First-principles data

Q: What does DFT (r2SCAN) give for Ca3Gd9Al13Si7O44N4 [C2]?
A: The ΔE vs. competing phases is 35 meV/atom.

Task: estimate the DFT (r2SCAN) result for Cs2SmYS4 [Pmma].
Answer: ΔE vs. competing phases 1 meV/atom